Calculated properties

Formula & Symmetry & System & Method & Remark & Isotropic ³³S hyperfine coupling a [MHz] & Axial ³³S hyperfine coupling b (A∥ = a + 2b) [MHz] \\
\hline
alpha-quartz silica & - & defect pair of S on the O site and Ge on the Si site (SO–GeSi), charge -1, spin 1/2, about C1 symmetry, nucleus: S with 1 Si at 2.03 Å and 1 Ge at 2.39 Å, part of the defect, 2.39 Å from the atom with the most spin & DD-PBE0 on HSE06 geometries & a lower, rearranged state exists; the isotropic part lacks core polarization & 55.2 & 33.2 \\
wurtzite AlN & P63mc & S on N's site next to Sc on Al's site, charge 0, spin 1/2, about Cs symmetry, nucleus: S with 3 Al at 2.19 Å and 1 Sc at 2.39 Å, part of the defect, 2.39 Å from the atom with the most spin & r²SCAN on HSE06 geometries & the isotropic part lacks core polarization & -10.9 & -0.54 \\
4H-SiC & P63mc & B on C's site next to S on C's site, 4H polytype, charge 0, spin 1/2, on the hexagonal site of C and the quasi-cubic site of C, about C1 symmetry, nucleus: S with 4 Si at 2.16 to 2.28 Å, part of the defect, 2.28 Å from the atom with the most spin & r²SCAN on HSE06 geometries & probably depends on the cell's size; the isotropic part lacks core polarization & 47.9 & 1.64 \\
zinc-blende boron nitride & - & defect pair of a H interstitial and S on the N site (H$_\text{i}$–S$_\text{N}$), charge +1, spin 1/2, about Cs symmetry, nucleus: S with 4 B at 1.72 to 1.80 Å, part of the defect, 1.72 Å from the atom with the most spin & r²SCAN on HSE06 geometries & this charge is never the stable one; the isotropic part lacks core polarization & -14.3 & -1.42 \\
wurtzite ZnO & P63mc & N on O's site next to S on O's site, charge +2, spin 1/2, about C1 symmetry, nucleus: S with 1 N at 1.67 Å and 3 Zn at 2.33 to 2.38 Å, part of the defect, 1.67 Å from the atom with the most spin & r²SCAN on HSE06 geometries & the isotropic part lacks core polarization & 22.5 & 33.1 \\
wurtzite gallium nitride & P6$_3$mc & defect pair of S on the N site and Fe on the Ga site (SN–FeGa), charge +1, spin 5/2, about C3v symmetry, nucleus: S with 3 Ga at 2.26 Å and 1 Fe at 2.29 Å, part of the defect, 2.29 Å from the atom with the most spin & PBEsol on HSE06 geometries & the isotropic part lacks core polarization & 12.0 & 2.05 \\
cubic diamond (carbon) & - & S-vacancy complex (VC–SC), charge -1, spin 1/2, about D3d symmetry, nucleus: S with 6 C at 1.97 Å, part of the defect and with the most spin & DD-PBE0 on HSE06 geometries & the isotropic part lacks core polarization & 1102 & -2.31 \\